Calculated properties

With DD-r²SCANH with spin-orbit coupling, we obtain for LuCoTeO6 [P312] a calculated band gap of 5.47 eV. Calculations on NiMn2Cr2O8 [C2/m] with r²SCAN yield a calculated band gap of 0.64 eV. With r²SCAN+rVV10, we obtain for tetragonal TlAgZn₂Te₄ [I4̄2m] a total magnetic moment per atom of 0.00 μB/atom. With r²SCAN+rVV10, we obtain for triclinic Tl₃AuTeO₅ [P1̄] a calculated direct band gap of 1.81 eV. With r²SCAN+rVV10, we obtain for monoclinic PdI₂Br [C2] a V/N of 30.6 Å³/atom. With r²SCAN+U, we obtain for CoSn(BO3)2 [R-3] a bulk elastic modulus of 169 GPa. With r²SCAN, we obtain for triclinic AgV₃S₆ [P1̄] an enthalpy of formation of -0.94 eV per atom. With r²SCAN+rVV10, we obtain for orthorhombic Li₂CdSiS₄ [Pmn2₁] a V/N of 20.3 Å³/atom. Calculations on rhombohedral BaSn₂Sb₂ [R3̄m] with r²SCAN yield an enthalpy of formation of -0.53 eV per atom. With r²SCAN, we obtain for Ce2Sb [I4/mmm] a volumetric mass density of 7.16 g/cm^3, an energy above the convex hull of competing phases of -18 meV atom⁻¹, an E_coh per atom of 4.49 eV per atom and a DOS(EF) of 1.26 per eV per atom. With r²SCAN, we obtain for tetragonal LiCuHgBr₄ [I4̄] a V/N of 28.3 Å³/atom. With GGA-PBE, we obtain for tetragonal NaInS₂ [I4₁/amd] a volumetric mass density of 3.86 g/cm^3, an energy above the convex hull of competing phases of 58 meV atom⁻¹ and an E_coh per atom of 3.20 eV per atom. With HSE06, we obtain for cubic KAg₃HfSe₄ [P4̄3m] a total magnetic moment per atom of 0.00 μB/atom. Calculations on rhombohedral NiAlF₆ [R3̄] with r²SCAN+U yield a total magnetic moment per atom of 0.00 μB/atom. Calculations on W4MoC5 [P-6m2] with r²SCAN yield a total magnetic moment per atom of 0.00 μB/atom. Calculations on monoclinic ThCI₃ [C2/m] with r²SCAN+rVV10 yield a volumetric mass density of 6.05 g/cm^3, an energy above the convex hull of competing phases of 232 meV atom⁻¹ and an E_coh per atom of 4.59 eV per atom. With r²SCAN, we obtain for YBeSi [I-4m2] a V/N of 17.5 Å³/atom. With r²SCAN+rVV10, we obtain for orthorhombic CsPS₃ [C222₁] a V/N of 28.5 Å³/atom. Calculations on FeNbCl6 [C2] with r²SCAN+U yield a V/N of 26.5 Å³/atom. With r²SCAN, we obtain for monoclinic Al₂SnO₅ [C2/c] a bulk elastic modulus of 214 GPa. With GGA-PBE, we obtain for tetragonal potassium iron disulfide [I4̄m2] an enthalpy of formation of -0.75 eV per atom. With r²SCAN+rVV10, we obtain for tetragonal GdReO₄Br₂ [I4̄m2] a V/N of 22.6 Å³/atom. With r²SCAN, we obtain for Sr2GdSbO6 [P21/c] an enthalpy of formation of -2.89 eV per atom. Calculations on Sr2MnSF4 [P63/mmc] with r²SCAN+U yield a volumetric mass density of 3.98 g/cm^3 and an energy above the convex hull of competing phases of 34 meV atom⁻¹. Calculations on LiAuCr2O4 [Cm] with r²SCAN+U yield a volumetric mass density of 7.38 g/cm^3 and an energy above the convex hull of competing phases of 30 meV atom⁻¹. With r²SCANh, we obtain for tetragonal Li₂ZnO₂ [P4̄2m] a V/N of 10.1 Å³/atom. Calculations on monoclinic Hg₉Te [P2₁] with r²SCAN yield a signed spin polarisation of the current (majority +, minority −) of 0.0 %. Calculations on orthorhombic LaAuAs₂ [Pnma] with r²SCAN yield a total magnetic moment per atom of 0.00 μB/atom. Calculations on NiFe2S6 [Pnnm] with GGA-PBE yield a total magnetic moment per atom of 0.00 μB/atom. With r²SCAN, we obtain for YMnCo4 [Cmmm] a highest magnetic moment on any atom of 3.48 μ_B, a magnetization of 1.32 T, a magnitude of the spin polarisation of the Fermi-level density of states of 64 % and a FM stabilisation energy against the most favourable competing order of 100.1 meV per magnetic atom. Calculations on U2MnSi3 [Pmm2] with r²SCAN yield a V/N of 18.8 Å³/atom. Calculations on tetragonal RbLiMgI₄ [I4̄] (compare: mixture) with PBEsol against the same mixture yield a ΔE vs. competing-phase mixture (PBEsol) of 20 meV atom⁻¹.